DFT results

DFT-PBE run on trigonal barium titanium sulfide BaTi3S6 (space group #162) finished: formation energy = -1.58 eV/atom
DFT-r2SCAN run on tetragonal Pd5SbP (space group #123) finished: theoretical band gap = 0.00 eV